According to r2SCAN+rVV10, ordoñezite (zinc antimonate) has a density of 6.65 g/cm³, an energy above competing phases of -118 meV/atom and a cohesive energy of 4.38 eV/atom. In the lab, ZnSb2O6 (P42/mnm) shows a density of 6.64 g/cm³ (ordonezite).
At the r2SCAN+rVV10 level, Bi$_2$InO$_6$ in P321 shows a magnetic moment of 0.00 μB/atom.